Calculated properties

- α-cristobalite SiO2(101) with 4.9 single silanols per nm², reaction Si-O-H* + Sn(NMe2)4 → Si-O-Sn(NMe2)3* + HNMe2 (next cycle's ligand exchange; following O-H* + SiCl4 → O-SiCl3* + HCl and then O-SiCl3* + H2O → O-SiCl2(OH)* + HCl and then O-SiCl2(OH)* + H2O → O-SiCl(OH)2* + HCl and then O-SiCl(OH)2* + H2O → O-Si(OH)3* + HCl; the grafted Si is bonded to one O of the surface), 1.63 nm² cell: transition-state theory on r2SCAN+rVV10 (remark: this method missed its lab check on barriers) base-10 logarithm of the forward reaction rate constant (s⁻¹) from the adsorbed complex at 100 °C 10.4, base-10 logarithm of the forward reaction rate constant (s⁻¹) from the adsorbed complex at 200 °C 10.9, base-10 logarithm of the forward reaction rate constant (s⁻¹) from the adsorbed complex at 300 °C 11.3, base-10 logarithm of the forward reaction rate constant (s⁻¹) from the adsorbed complex at 400 °C 11.5